First-principles data

[rev-vdW-DF2 with HSE06 band edges] 1T-hafnium disulfide, Ag replacing Hf (Ag_Hf), Δμ_i = 0 for all elements, relative to the elemental phases (remark: not checked against measurements): E_form (E_F at midgap) = 6.23 eV, most stable charge state with the Fermi level at midgap = -1 e